Within LDA, In2Ga2Al2SbAs5 (P1) is found to have a formation energy referenced to the Cc phases of InGaAlAs3 and InGaAlSb3 of 6.381 meV per atom.